Simulation summary

r2SCAN+SOC gives TiNb3Mo4 intermetallic (space group Pmmm, #47) an electronic density of states near the Fermi level (within about 0.4 eV) of 0.934 states/eV per atom.

v2-sregTM gives the (100) surface of Cs2TeCl4Br2 (space group I4/mmm) (3.8 Å film) an EA of 3.34 eV.

r²SCAN gives ordered Fe2Ga0.5Al2.5 (space group P4/mmm, #123) a magnetic moment per atom of 0.27 μ_B/atom.

r2SCANh gives Ti2F3Br3 (space group Amm2, #38) a calculated band gap of 1.39 eV.

rVV10 predicts that V2NbMoS8 (space group Imm2) has an electronic density of states near the Fermi level (within about 0.4 eV) of 0.470 states/eV per atom, a DOS spin polarization near EF of -21.60 % and a largest local spin magnetic moment μ_spin of 0.838 μ_B.

SevenNet-l3i5 (machine-learned potential) predicts that hafnium titanium nitride (HfTiN) (space group C2/m, #12) has a GH of 58.11 GPa, a Young's modulus E in the Hill approximation of 156.0 GPa, a Poisson's ratio (Hill) of 0.342, an isotropic aggregate VP of 5.082 km/s, a polycrystalline transverse sound velocity of 2.489 km/s and an elastic-constant Debye temperature TD of 343.8 K.

TM gives Mg2ZnS2Se (space group Cmc21) (remark: doubtful: it includes the strain energy of another functional's geometry) an E_f of -1.17 eV atom⁻¹.

PBEsol gives a (100) slab of TiIrAl2 intermetallic (~8 Å thick) an electronic density of states near the Fermi level (within about 0.2 eV) of 0.509 states/eV per atom.